Computed values

Q: What does PET-OMat-S (machine-learned potential) give for Ge_{Si} (next to 4 Co) in Co3NiSi8 (space group Pmmm, orthorhombic) (sublattice concentration 1/16)?
A: The ΔE_sub is 0.65 eV.

Task: estimate the r2SCAN result for Hf substituting for Zr in ZrAl3 (space group C2/m) (1 in 8).
Answer: ΔE_sub 0.38 eV

Q: What does PBEsol give for Br_{Se} (3-fold site) in Chevrel-phase Mo6InSe8 (sublattice concentration 1/16)?
A: The ΔE_sub is -0.22 eV.

Task: estimate the PBEsol result for W_{Bi} in K2BiNbO6 (space group Fm-3m, cubic) (sublattice concentration 1/4).
Answer: ΔE_sub -6.22 eV

Task: estimate the PET-MAD-S 1.6 (machine-learned potential) result for Be substituting for Al in chalcopyrite CuAlSe2 (space group I-42d) (1 in 8).
Answer: ΔE_sub 0.53 eV

Task: estimate the MACE-MPA-0 (machine-learned potential) result for Zr_{Hf} (site 1 of 2) in Hf2Si3C5 (space group P3m1, trigonal) (sublattice concentration 1/8).
Answer: ΔE_sub 0.37 eV

Q: What does PBEsol give for Si_{Ge} in CaGaGe (space group P6_3/mmc, hexagonal) (sublattice concentration 1/12)?
A: The ΔE_sub is 0.28 eV.

Task: estimate the optB88-vdW result for Ag substituting for Ni (site 1 of 2) in CoNi3Si8 (space group Cmmm) (1 in 6).
Answer: ΔE_sub 3.30 eV

Task: estimate the PET-OMAD-S (machine-learned potential) result for B_{C} in SnSi2CGe2 (space group P3m1, trigonal) (sublattice concentration 1/4).
Answer: ΔE_sub -0.68 eV

Q: What does PBE+D3(BJ) give for Bi_{Se} (next to 3 Ta) in TaMoSe4 (space group P-6m2, hexagonal) (sublattice concentration 1/16)?
A: The ΔE_sub is 1.71 eV.

Task: estimate the LDA result for Mg_{Ni} (4-fold site) in Ni3S4 (space group I4_1/amd, tetragonal) (sublattice concentration 1/12) (remark: doubtful: it includes the strain energy of another functional's geometry).
Answer: ΔE_sub 0.01 eV

Task: estimate the PET-OMAD-S (machine-learned potential) result for Cd_{Al} in CuAlTe2 (space group I-42d, tetragonal) (sublattice concentration 1/8).
Answer: ΔE_sub 0.34 eV

Q: What does PET-OMat-S (machine-learned potential) give for Hf_{Sc} (site 1 of 2) in Sc2InN3 (space group P-3m1, trigonal) (sublattice concentration 1/12)?
A: The ΔE_sub is -0.29 eV.

Task: estimate the PET-MAD-S 1.6 (machine-learned potential) result for P substituting for C in V2CN (space group P4/mmm) (1 in 8).
Answer: ΔE_sub 1.40 eV

Q: What does PET-OMAD-S (machine-learned potential) give for Ge_{Sb} in Sc6FeSb2 (space group P-62m, hexagonal) (sublattice concentration 1/6)?
A: The ΔE_sub is 0.40 eV.

Q: What does LDA give for Te substituting for Cl in Na3OCl (space group Pm-3m) (1 in 8)?
A: The ΔE_sub is 3.17 eV.

Task: estimate the LDA result for Pb substituting for In in chalcopyrite AgInSe2 (space group I-42d) (1 in 8) (remark: doubtful: it includes the strain energy of another functional's geometry).
Answer: ΔE_sub 1.10 eV

Q: What does PBEsol give for Mo substituting for Zr in rock-salt ZrN (space group Fm-3m) (1 in 16)?
A: The ΔE_sub is 3.24 eV.

Task: estimate the PBE+D3(BJ) result for Pb_{Al} in MgZnAl4S8 (space group I-4m2, tetragonal) (sublattice concentration 1/8) (remark: doubtful: it includes the strain energy of another functional's geometry).
Answer: ΔE_sub 3.19 eV

Task: estimate the MACE-MPA-0+D3(BJ) (machine-learned potential) result for O_{P} (site 1 of 2) in In3P2Sb (space group P3m1, trigonal) (sublattice concentration 1/8).
Answer: ΔE_sub -1.28 eV

Q: What does r2SCAN give for Pb_{Cd} in LiCdC12 (space group P6/mmm, hexagonal) (sublattice concentration 1/4) (remark: doubtful: it includes the strain energy of another functional's geometry)?
A: The ΔE_sub is 1.57 eV.

Q: What does r2SCAN give for Si substituting for As (site 5 of 5) in Ba7Ga4As9 (space group Pmmn) (1 in 18) (remark: doubtful: it includes the strain energy of another functional's geometry)?
A: The ΔE_sub is 2.25 eV.

Q: What does r2SCAN give for Zn_{Al} in In3AlN4 (space group Pm, monoclinic) (sublattice concentration 1/4)?
A: The ΔE_sub is 4.20 eV.

Task: estimate the LDA result for B_{C} (site 4 of 4) in Sn2Si3C4Ge (space group Cm, monoclinic) (sublattice concentration 1/12) (remark: doubtful: it includes the strain energy of another functional's geometry).
Answer: ΔE_sub -0.56 eV

Q: What does LDA give for As substituting for Se in Ga2SeS (space group P-6m2) (1 in 8) (remark: doubtful: it includes the strain energy of another functional's geometry)?
A: The ΔE_sub is 1.55 eV.

Task: estimate the r2SCAN result for V substituting for Ti in ZrTiO4 (space group C2/m) (1 in 6).
Answer: ΔE_sub 2.25 eV

Task: estimate the r2SCAN result for La_{Mg} in MgZn3O4 (space group P3m1, trigonal) (sublattice concentration 1/4) (remark: doubtful).
Answer: ΔE_sub 0.64 eV

Q: What does MACE-MPA-0 (machine-learned potential) give for Bi substituting for Ta in TaMoS2Se2 (space group P-6m2) (1 in 4) (remark: doubtful: it includes the strain energy of another functional's geometry)?
A: The ΔE_sub is 4.45 eV.

Task: estimate the PBE result for Sn substituting for P in InP (space group Imm2) (under -1.2% of biaxial strain in the (110) plane, 1 in 16) (remark: doubtful).
Answer: ΔE_sub 1.81 eV

Task: estimate the PET-OMat-S (machine-learned potential) result for Co_{Fe} in FePtNi6 (space group Fm-3m, cubic) (sublattice concentration 1/4).
Answer: ΔE_sub 0.42 eV

Q: What does PBEsol give for Al_{Ge} in Ba2Ge (space group Pnma, orthorhombic) (sublattice concentration 1/8)?
A: The ΔE_sub is 1.62 eV.

Task: estimate the r2SCAN result for Sb_{W} in TaWTe4 (space group P-6m2, hexagonal) (sublattice concentration 1/4) (remark: doubtful: it includes the strain energy of another functional's geometry).
Answer: ΔE_sub 2.44 eV